Calculated properties

## elementary step OSiO* + * → SiO* + O* on Mo(321)
harmonic transition-state theory on optB88-vdW//rev-vdW-DF2 results
remark: the same calculation in rev-vdW-DF2 missed its lab check on barriers
log10 of the forward rate constant in s⁻¹ (200 °C): 9.7
log10 of the forward rate constant in s⁻¹ (300 °C): 10.3
log10 of the forward rate constant in s⁻¹ (400 °C): 10.7
log10 of the backward rate constant in s⁻¹ (300 °C, per site at unit coverages): 3.0

## the reaction CH3NC(CH3)(O)NCH3* → Me-amd* + O* on Ru(10-15), Me-amd: N,N'-dimethylacetamidinate
harmonic transition-state theory on optB88-vdW//rev-vdW-DF2 results
remark: the same calculation in rev-vdW-DF2 missed its lab check on barriers
log10 of the forward rate constant in s⁻¹ (200 °C): 9.0
log10 of the forward rate constant in s⁻¹ (300 °C): 9.8
log10 of the forward rate constant in s⁻¹ (400 °C): 10.4
log10 of the backward rate constant in s⁻¹ (300 °C, per site at unit coverages): -5.3